Compound  Space group  Case  Theory  Remark  Formation energy [eV]
Hf4SSe3Te4  Pm  point defect Vac_Se (q = 0) (site 2 of 3), 24-atom supercell, referenced to the pure elements  SCAN+rVV10  doubtful: it includes the strain energy of another functional's geometry  4.35